Crystal & Symmetry & System & Method & Remark & Result \\
\hline
2H-molybdenum disulfide & #194 & complex formed by substitutional Cl on the S site and substitutional O on the S site, 2H polytype, at the measured lattice, charge +1, C3v symmetry, local vibrational mode: the 3rd highest of 3, mostly of atoms other than the defect's O, in a phonon gap & r2SCAN meta-GGA & its lab check passed, but had no case like this & harmonic wavenumber 247 cm-1 \\
reaction Ru(C2H5)Cp(CO)2* → Ru(C2H5)(CO)2* + (Cp)* on Ru(10-15) precovered with 11.8 H per nm² & - & surface cell area 1.69 nm² & optB88-vdW//rev-vdW-DF2 & the same calculation in rev-vdW-DF2 missed its lab check on clean surfaces' barriers; the barrier may be too high, as the path starts above the reactants' lowest state; DFT didn't follow the whole path; it binds differently on the clean surface; the clean surface's value is doubtful & energy of the transition state less that on the clean surface, both relative to the gas 1.93 eV \\
sapphire (alumina) & - & complex formed by substitutional C on the Al site and substitutional La on the Al site, energetically preferred configuration in each charge state & HSE06 hybrid DFT & not checked against measurements & lowest principal value of the elastic dipole (positive if it expands the crystal) (charge +1, Fermi level at the valence band top) 25.2 eV; middle principal value of the elastic dipole (positive if it expands the crystal) (charge +1, Fermi level at the valence band top) 31.0 eV; highest principal value of the elastic dipole (positive if it expands the crystal) (charge +1, Fermi level at the valence band top) 39.5 eV \\
am-Ga$_{2}$O$_{3}$ & - & O atom (bonded to 3 Ga; 2.91 Å from the defect) at an O vacancy holding two H (charge +2; as one H on metal and a hydroxyl; the missing O was bonded to 3 Ga; nearest metals Ga at 1.7 Å, Ga at 2.1 Å, Ga at 2.9 Å, Ga at 3.3 Å and Ga at 3.4 Å) & LAK on r²SCAN geometries & such values missed their lab check; a learned potential made the glass & quadrupole coupling C_Q of ¹⁷O 5.85 MHz \\
gallium arsenide & - & complex formed by substitutional S on the As site and the H interstitial, charge 0, atom: Ga with 1 H at 1.61 Å and 3 As at 2.42 Å, 1.6 Å from the defect & HSE06 ΔSCF on r²SCAN geometries & such values missed their lab check, which had only other elements; one k-point can split like atoms by about 0.3 eV & core-level Ga 2p binding-energy shift (relative to the perfect crystal) -0.46 eV \\
baddeleyite (zirconia) & - & complex formed by substitutional Ga on the Zr site and substitutional Ge on the Zr site, charge 0, spin 1/2, about C1 symmetry, nucleus: O with 1 Ge at 1.88 Å and 1 Zr at 2.37 Å, with the most spin & HSE06 hybrid DFT & a lower, rearranged state exists & isotropic ¹⁷O hyperfine coupling a -74.4 MHz; axial ¹⁷O hyperfine coupling b (A∥ = a + 2b) -94.5 MHz; quadrupole coupling eQVzz/h of ¹⁷O 10.0 MHz; field-gradient asymmetry η 0.80; net spin on the atom (in its Voronoi cell) 0.604 electrons; net s spin on the atom (in its PAW sphere) 0.013 electrons \\
La$_{2}$O$_{3}$ in non-crystalline form & - & reaction La-O + H2 → La-H + H-O of one molecule with one La-O bond, attack at the La of one LaO8 unit, on a typical 2.86 Å bond whose leaving O is shared by 4 La at 92°, 93° and 159° to it & r²SCAN+rVV10 & this method missed its lab check on reaction energies; a learned potential made the glass; other bonds change too; the search is unsure in glasses with a metal; the molecule falls apart with no barrier & free energy of reaction (each gas at 1 bar, 25 °C) 0.95 eV; free energy of reaction (each gas at 1 bar, 400 °C) 1.45 eV; free energy of reaction (each gas at 1 bar, 900 °C) 2.11 eV \\
amorphous oxide with a metal composition of In:Ga:Zn = 2:1:3 & - & Ga atom (with a share of the trapped electrons; neighbours O at 1.87, 1.88 and 1.91 Å; nearest metal In at 2.58 Å; 2.49 Å from the defect) at interstitial H (charge -1; as a hydroxyl; nearest metals Zn at 2.4 Å, Ga at 2.5 Å, Ga at 2.5 Å, Ga at 2.6 Å and Zn at 3.3 Å) & r2SCAN meta-GGA & a learned potential made the glass; metals trap two of the electrons, and in HSE06 such forms are almost never as stable as charge +1; includes a lasting rearrangement of the glass & gain of s electrons in the atom's sphere (relative to the same atom without the defect) 0.08 \\